DFT-PBEsol gives the (110) surface of Mg3AgCu2 (P4/mmm) (6.6 Å film) a work function of 4.0 eV. DFT (LDA) gives the (110) surface of pyrite-type GeN2 (Pa-3) (6.6 Å film) a work function of 5.2 eV.